Computed values

* Nb$_{4}$Ti$_{13}$O$_{4}$N$_{15}$ (space group No. 164), no spin: r²SCAN ΔH$_{f}$ -1.94 eV/atom
* Ta$_{29}$AsN$_{50}$ (space group No. 38), (0 1 0) facet: r²SCAN ionisation energy 5.04 eV
* B8 magnesium telluride: DD-RSH-CAM bandgap calculated with the DD-RSH-CAM functional 1.68 eV [measured: MgTe (phase not stated): band gap = 3.5 eV (approximate)]
* In3Te2Se2 (space group C2/m), (10-1) surface: r2SCAN+rVV10 WF 4.69 eV